First-principles data

HSE06 predicts that interstitial F in Si2CN4 (space group Aea2) (remark: the guest may have taken a host atom's site) has a d_min(F–Si), q = 0 of 1.58 Å.